We ran HSE06 hybrid DFT on a neutral Rh-on-In antisite defect (RhIn) in orthorhombic RhPt5In2 in Pbam (32-atom cell) and found that its density of states within about 0.4 eV of the Fermi level is 0.673 states/eV per atom.
When Si substituting for Ge in Fe3Ge in Pm-3m (12.5% Si) is calculated with DFT (PBEsol), the density of states within about 0.4 eV of the Fermi level is 0.937 states/eV per atom, the spin polarisation near the Fermi level is -51.51 %, the net spin moment of the cell is 49.89 μB and the largest spin moment on one atom is 2.096 μB.
When substitutional Ga on the B site (GaB) (site 1 of 3) in tetragonal yttrium tetraboride in P4/mbm (1 in 32) is calculated with DFT (PBEsol), the density of states within about 0.4 eV of the Fermi level is 0.126 states/eV per atom.
We ran DFT-LDA on monoclinic TaSn3S8 in C2/m and found that its density of states within about 0.4 eV of the Fermi level is 0.182 states/eV per atom.
When a neutral Cu-on-Co antisite defect (CuCo) in rhombohedral Nb2Co3Cu in R-3m (24-atom cell) is calculated with r2SCAN meta-GGA, the density of states within about 0.4 eV of the Fermi level is 1.277 states/eV per atom.
We ran HISS on a neutral Ti-on-Zr antisite defect (TiZr) (site 2 of 2) in tetragonal ordered Zr0.6Ti0.4N in I4/mmm (50-atom cell) and found that its density of states within about 0.4 eV of the Fermi level is 0.329 states/eV per atom.
We ran v2-sregTM on hexagonal YAuSi in P63mc and found that its density of states within about 0.4 eV of the Fermi level is 0.450 states/eV per atom.
We ran HSE12s on substitutional Pt on the Ru site (PtRu) in monoclinic LaRuSi2 in P21/m (1 in 8) and found that its density of states within about 0.4 eV of the Fermi level is 0.292 states/eV per atom.